1. CGeSiSn in P-4m2, #115: DFT-PBE (remark: doubtful) DOS within ~0.4 eV of EF 0.214 states/eV per atom
2. MoN2Ta in P3m1, #156: vdW-DF-C09 DOS within ~0.4 eV of EF 0.320 states/eV per atom
3. HfNbSnS6 in P3m1, neutral S vacancy (site 1 of 6), 36-atom cell: PBE+D3(BJ) DOS within ~0.4 eV of EF 0.265 states/eV per atom
4. C4NbTa2Ti in P2/m, #10: DFT-PBE DOS within ~0.4 eV of EF 0.325 states/eV per atom, VRH shear modulus G 210.9 GPa, Young's modulus (Voigt–Reuss–Hill average) 512.0 GPa, Poisson's ratio νH in the Hill approximation 0.214
5. BaSr3 in Fm-3m, #225: DFT (r2SCAN) DOS within ~0.4 eV of EF 1.417 states/eV per atom, VRH shear modulus G 6.25 GPa, Young's modulus (Voigt–Reuss–Hill average) 15.71 GPa, enthalpy of mixing ΔH_mix with respect to pure Im-3m strontium and Im-3m barium -0.431 meV per atom, Poisson's ratio νH in the Hill approximation 0.257
6. CGe3Si4 in P-43m, #215, P_Ge defect, substituted fraction x = 1/12: DFT-PBE (remark: doubtful) DOS within ~0.4 eV of EF 0.133 states/eV per atom
7. NbSi4Y in Amm2, #38: DFT (r2SCAN) DOS within ~0.4 eV of EF 0.225 states/eV per atom
8. LaRu2P2 in I4/mmm, Se substituting for P, 1 in 10: DFT-PBEsol DOS within ~0.4 eV of EF 0.515 states/eV per atom